Computed values

WC run on Sn3Sb2 (P-3m1) (remark: doubtful: it includes the strain energy of another functional's geometry) finished: ΔEf = 0.06 eV/atom
MACE-MPA-0 (machine-learned potential) run on LaTiO (P4/nmm) (remark: without LO-TO splitting) finished: highest optical phonon frequency at Γ = 273 cm-1
SG4 run on In4GaAs3P2 (R3m), pressurized to 3 GPa finished: lowest zone-center optical phonon frequency (negative if imaginary) = 29.10 cm-1
PET-MAD-S 1.6 (machine-learned potential) run on In5P2Sb3 (I-4m2) finished: bulk elastic modulus = 50 GPa
r2SCAN+SOC run on MoSi2-type AlAu2 finished: electronic DOS in a window of about ±0.2 eV centered on the Fermi energy = 0.229 states/eV per atom, ⟨vF⟩ = 11.78 10⁵ m/s
BEEF-vdW run on Ca3Mg (P-6m2) finished: electronic DOS in a window of about ±0.2 eV centered on the Fermi energy = 1.276 states/eV per atom
r2SCAN run on delafossite InAgO2 (R-3m), uniaxial strain ε = +1.2% along [1-100] finished: energy relative to the unstrained structure = 0.926 meV/atom, uniaxial normal stress (compression negative) = 1.677 GPa
r2SCAN run on Ga3InAu2Ti2 (Fmmm) finished: ΔEf = -0.36 eV/atom
HSE06 run on Ga4Ni3CoGe4 (I-42m) finished: calculated bandgap energy = 0.00 eV
PBEsol run on AgRbTe (P4/nmm) (remark: doubtful) finished: ⟨ε∞⟩ = 7.238, mean long-wavelength refractive index = 2.690
rev-vdW-DF2 run on Pd10ZnHg (C2/m) finished: electronic DOS in a window of about ±0.4 eV centered on the Fermi energy = 1.197 states/eV per atom
MACE-MPA-0 (machine-learned potential) run on Hg2Cd2MgSe5 (I-4m2), -3.6% strain along the [110] axis, no transverse cell relaxation (remark: without LO-TO splitting) finished: highest optical phonon frequency at Γ = 283 cm-1
r2SCAN run on Mo4N3 (I4/mmm) finished: lowest zone-center optical phonon frequency (negative if imaginary) = -321.3 cm-1
r2SCAN run on SnCdPb2Te4 (P4mm), -1.6% (110) biaxial strain finished: cell parameter a = 4.505 angstrom, unit-cell parameter c = 12.50 angstrom, density = 7.566 g/cm^3, average distance from each atom to its closest neighbor = 3.047 angstrom, shortest bond length from Pb to its first coordination sphere = 3.138 angstrom, longest Pb bond length in the first coordination shell = 3.303 angstrom
PBEsol run on Pb5S2Se3 (I4/mmm), +1.5% biaxial strain in the (001) plane finished: energy relative to the unstrained structure = 5.492 meV/atom, average in-plane stress (tensile positive) = 2.057 GPa
r2SCAN run on IrRhPt10 (C2/m) finished: calculated bandgap energy = 0.00 eV
r2SCAN+D3(BJ) run on KRbMg2Sb2 (P4mm) finished: ⟨ε∞⟩ = 6.540, mean long-wavelength refractive index = 2.557
HSE12s run on Ga5N2As2Sb (R3m), +2% (0001) biaxial strain finished: cell volume per atom = 19.5 Å³ per atom
r2SCAN+D3(BJ) run on MgCu2SiS2Se2 (Fmm2) (remark: doubtful: it includes the strain energy of another functional's geometry) finished: ΔEf = -0.75 eV/atom
HSE06 run on Ga2Zn2Al2Sr (R-3m) finished: calculated bandgap energy = 0.00 eV
SG4 run on GaKH2 (Cmcm) (remark: doubtful) finished: mh* (harmonic average over directions) = 0.292 mₑ
LDA run on L21 Ru2VSi (remark: not the ground state) finished: lowest zone-center optical phonon frequency (negative if imaginary) = 226.9 cm-1
r2SCAN run on Sr5BaSSe3Te2 (Cm), uniaxial strain ε = -2.4% along [100] (remark: without LO-TO splitting) finished: highest optical phonon frequency at Γ = 191 cm-1
r2SCAN run on NiPdAg3 (P2/m), pressurized to 16 GPa (remark: doubtful) finished: lowest zone-center optical phonon frequency (negative if imaginary) = 55.84 cm-1
HSE06+D3(BJ) run on ScAs3S6 (R3m) finished: calculated bandgap energy = 1.37 eV
LDA run on GaAl2P3Ge3S3 (P31m) finished: mh* (harmonic average over directions) = 0.312 mₑ, ΔH_mix relative to AlPGeS (P3m1) and GaPGeS (P3m1) = -2.711 meV/atom, frequency of the highest optical mode at Γ in the computed cell = 441.9 cm-1
SevenNet-0 (machine-learned potential) run on ordered SnS1.5Te0.5 (P3m1) (remark: doubtful: it includes the strain energy of another functional's geometry) finished: ΔEf = -0.29 eV/atom
SevenNet-0+D3(BJ) (machine-learned potential) run on MgGeO3 (P2_1/m) finished: isotropic shear modulus μ (Hill approximation) = 30.51 GPa, modulus of elasticity (Hill average) = 77.97 GPa, Poisson's ratio (Voigt–Reuss–Hill average) = 0.278
SevenNet-0 (machine-learned potential) run on Zn4Y3LaCa4 (Cm) finished: ΔEf = -0.19 eV/atom
r2SCAN run on GaAl5PAs5 (P3m1), -1.2% biaxial strain in the (0001) plane finished: cell volume per atom = 22.0 Å³ per atom
SevenNet-l3i5 (machine-learned potential) run on Li2ThSr2Se5 (C2/m) finished: cell volume per atom = 26.6 Å³ per atom
HSE06+D3(BJ) run on In2Mg2Se3Te2 (P-3m1) (remark: doubtful: it includes the strain energy of another functional's geometry) finished: ΔEf = -0.86 eV/atom